formula, space group, system, method, remark, magnetic moment [μ_B/atom]
(101̄0)-oriented CsVI₃ surface, P6₃/mmc, 6.9 Å film, r2SCAN, not the ground state, 0.6
CrMnIrSi, -, "(110) film, about 8 Å thick, with V for the outermost Cr", SOGGA, doubtful, 0.3
(101̄0)-oriented FrMnBr₃ surface, P6₃/mmc, 6.6 Å film, HSE12s, not the ground state, 1.0
MnTe2, Pa-3, -, HSE06, -, 0.3
(100)-oriented UNCl surface, P4/nmm, 3.8 Å film, MS1, -, 0.7
Fe₂CoPd₃, P4/mmm, -, HSE06, -, 1.6
(100)-oriented KH₂MnPO₅ surface, Pmn2₁, 5.7 Å film, PBEsol, not the ground state, 0.5
Mg₃NiO₄, Cmmm, -, vdW-DF-cx+U+SOC, -, 0.2